We ran GGA-PBE on Cd<sub>4</sub>SbB<sub>3</sub>O<sub>10</sub> in Cm, no. 8 (-3% biaxial strain in the (010) plane) and found that its longest O bond length in the first coordination shell is 2.001 angstrom and its relative change in the (010) interplanar spacing is 2.483 %.

We ran GGA-PBEsol on KLaRu<sub>2</sub>O<sub>6</sub> in Amm2, no. 38 (+3% biaxial strain in the (001) plane) and found that its longest O bond length in the first coordination shell is 2.080 angstrom and its relative change in the (001) interplanar spacing is -2.977 %.

We ran GGA-PBEsol on m-HfO<sub>2</sub> (-1.2% biaxial strain in the (001) plane) and found that its longest O bond length in the first coordination shell is 2.229 angstrom and its relative change in the (001) interplanar spacing is 1.162 %.

When Hf<sub>2</sub>N<sub>2</sub>O in C2/c, no. 15 (-3% biaxial strain in the (001) plane) is calculated with r²SCAN, the longest O bond length in the first coordination shell is 2.291 angstrom and the relative change in the (001) interplanar spacing is 2.795 %.

When W<sub>2</sub>MoO<sub>9</sub> in Cmmm, no. 65 (+0.75% uniaxial strain along [010]) is calculated with GGA-PBE, the longest O bond length in the first coordination shell is 1.928 angstrom and the average transverse strain is -0.097 %.

We ran r²SCAN on WTiO<sub>4</sub> in Cmmm, no. 65 (+2% biaxial strain in the (010) plane) and found that its longest O bond length in the first coordination shell is 2.021 angstrom and its relative change in the (010) interplanar spacing is -0.896 %.

We ran LDA on CdZn<sub>5</sub>O<sub>6</sub> in Cm, no. 8 (-1.2% biaxial strain in the (100) plane) and found that its longest O bond length in the first coordination shell is 2.135 angstrom and its relative change in the (100) interplanar spacing is 1.171 %.

We ran GGA-PBE on TiSnO<sub>4</sub> in Pnc2, no. 30 (-2.4% uniaxial strain along [010]) and found that its longest O bond length in the first coordination shell is 2.228 angstrom and its average transverse strain is 0.888 %.

We ran GGA-PBEsol on GaAlO<sub>3</sub> in Cm, no. 8 (+2% biaxial strain in the (001) plane) and found that its longest O bond length in the first coordination shell is 2.109 angstrom and its relative change in the (001) interplanar spacing is -1.093 %.

When ZnP2O6 in Cc (+1% biaxial strain in the (001) plane) is calculated with GGA-PBEsol, the longest O bond length in the first coordination shell is 1.614 angstrom and the relative change in the (001) interplanar spacing is -0.562 %.

When monoclinic NaOH (+1.6% uniaxial strain along [001]) is calculated with GGA-PBE, the longest O bond length in the first coordination shell is 0.973 angstrom.

We ran GGA-PBE on IrPtO4 in Cmmm (+2% uniaxial strain along [100]) and found that its longest O bond length in the first coordination shell is 2.035 angstrom and its average transverse strain is -0.353 %.